Computed values

At the ωB97X-D3(BJ) level, gaseous Ge(dmamp)⁻ (triplet, rearranged, anion of: (1-dimethylamino-2-methyl-2-propoxo)germanium) shows a zero-point energy of 5.412 eV. According to ωB97X-D3(BJ), gaseous Sn(SH)2 (name: bis(sulfanyl)tin) has a zero-point energy of 0.517 eV, a lowest harmonic wavenumber of 117 cm-1 and a highest harmonic wavenumber of 2753 cm-1. At the ωB97X-D3(BJ) level, gaseous Ge(vinyl)3 (name: trivinylgermanium) shows a zero-point energy of 3.464 eV. At the ωB97X-D3(BJ) level, gaseous SnMe2(OMe)2⁺ (doublet, cation of: dimethoxodimethyltin) shows a zero-point energy of 4.183 eV. At the ωB97X-D3(BJ) level, gaseous SiClBr2I⁺ (doublet, cation of: dibromochloroiodosilane) shows a zero-point energy of 0.152 eV, a lowest harmonic wavenumber of 76 cm-1 and a highest harmonic wavenumber of 674 cm-1. According to ωB97X-D3(BJ), gaseous B(NH3) (name: ammineboron) (remark: the neutral has a lower form) has a zero-point energy of 1.024 eV, a lowest harmonic wavenumber of 424 cm-1 and a highest harmonic wavenumber of 3549 cm-1. At the ωB97X-D3(BJ) level, gaseous ZnHPh (name: hydrido(phenyl)zinc) shows a zero-point energy of 2.653 eV. According to ωB97X-D3(BJ), gaseous Sc(vinyl)Cl2⁻ (doublet, rearranged, anion of: dichloro(vinyl)scandium) has a zero-point energy of 1.145 eV, a lowest harmonic wavenumber of 31 cm-1 and a highest harmonic wavenumber of 3122 cm-1. At the ωB97X-D3(BJ) level, gaseous CrCl (name: chromium monochloride) shows a zero-point energy of 0.024 eV and a harmonic wavenumber of 387 cm-1. According to ωB97X-D3(BJ), gaseous Ni(C2H4)⁻ (doublet, anion of: (ethylene)nickel) (remark: more diffuse functions might bind the anion more) has a zero-point energy of 1.409 eV, a lowest harmonic wavenumber of 453 cm-1 and a highest harmonic wavenumber of 3152 cm-1. At the ωB97X-D3(BJ) level, gaseous ZrHF2⁺ (singlet, cation of: difluorohydridozirconium) shows a zero-point energy of 0.279 eV. At the ωB97X-D3(BJ) level, gaseous MgH(OiPr)⁺ (doublet, cation of: hydrido(isopropoxo)magnesium) shows a zero-point energy of 2.731 eV. According to ωB97X-D3(BJ), gaseous Ru(allyl)I(CO)3⁺ (doublet, cation of: (allyl)tricarbonyliodoruthenium) has a zero-point energy of 2.703 eV. At the ωB97X-D3(BJ) level, gaseous AlH2(tBu) (name: (tert-butyl)dihydridoaluminium) shows a zero-point energy of 3.650 eV. At the ωB97X-D3(BJ) level, gaseous GeF (name: fluorogermylidyne radical) shows a zero-point energy of 0.042 eV and a harmonic wavenumber of 672 cm-1. At the ωB97X-D3(BJ) level, gaseous ZnCl2(OH2) (name: aquadichlorozinc) shows a zero-point energy of 0.734 eV, a lowest harmonic wavenumber of 71 cm-1 and a highest harmonic wavenumber of 3929 cm-1. At the ωB97X-D3(BJ) level, gaseous StBu (name: tert-butanethiyl radical) shows a zero-point energy of 3.329 eV. At the ωB97X-D3(BJ) level, gaseous SeHF⁺ (doublet, cation of: fluorohydridoselenium) shows a zero-point energy of 0.255 eV. According to ωB97X-D3(BJ), gaseous RuBr2(CO)4⁻ (doublet, in loosely held pieces, anion of: dibromotetracarbonylruthenium) has a zero-point energy of 0.872 eV. According to ωB97X-D3(BJ), gaseous Si(O)H2 (name: dihydridooxosilicon) has a zero-point energy of 0.510 eV. At the ωB97X-D3(BJ) level, gaseous TiF(NMe2)⁻ (doublet, anion of: (dimethylamido)fluorotitanium) shows a zero-point energy of 2.237 eV. At the ωB97X-D3(BJ) level, gaseous ZnEt (name: ethylzinc) shows a zero-point energy of 1.735 eV, a lowest harmonic wavenumber of 188 cm-1 and a highest harmonic wavenumber of 3124 cm-1. At the ωB97X-D3(BJ) level, gaseous ZnMe(CH2Ph) (name: (benzyl)(methyl)zinc) shows a zero-point energy of 4.197 eV. At the ωB97X-D3(BJ) level, gaseous InHI⁺ (singlet, cation of: hydridoiodoindium) shows a zero-point energy of 0.195 eV. According to ωB97X-D3(BJ), gaseous CoFCl (name: chlorofluorocobalt) has a zero-point energy of 0.083 eV. According to ωB97X-D3(BJ), gaseous AuF2 (name: gold difluoride) has a zero-point energy of 0.092 eV. At the ωB97X-D3(BJ) level, gaseous NbMe3⁺ (doublet, cation of: trimethylniobium) shows a zero-point energy of 2.780 eV. At the ωB97X-D3(BJ) level, gaseous BeI2 (name: beryllium diiodide) shows a zero-point energy of 0.089 eV. According to ωB97X-D3(BJ), gaseous CoCl2(PMe3)⁻ (triplet, anion of: dichloro(trimethylphosphine)cobalt) has a zero-point energy of 3.168 eV. At the ωB97X-D3(BJ) level, gaseous TiH2Cl2⁻ (doublet, anion of: dichlorodihydridotitanium) shows a zero-point energy of 0.337 eV, a lowest harmonic wavenumber of 91 cm-1 and a highest harmonic wavenumber of 1601 cm-1. At the ωB97X-D3(BJ) level, gaseous NO (name: nitric oxide) shows a zero-point energy of 0.126 eV and a harmonic wavenumber of 2035 cm-1. According to ωB97X-D3(BJ), gaseous BFI⁻ (singlet, anion of: fluoroiodoboron) has a zero-point energy of 0.103 eV.